formula, space group, functional, remark, undoped carriers of each sign (600 K) [per cm³], undoped carriers of each sign (900 K) [per cm³]
α-TiNBr, Pmmn, r2SCAN + SOC, "The undoped crystal's own electrons and holes change the coefficient by 10 μV/K or more up to 10¹⁸ per cm³ at 900 K, and the second set's often at heavier doping and lower temperature too. Those values hang on the gap, and on giving electrons and holes the same relaxation time. r2SCAN usually makes a gap too narrow. HSE06 gives these bands a gap of 1.61 eV", 1.2e+16, 3.6e+17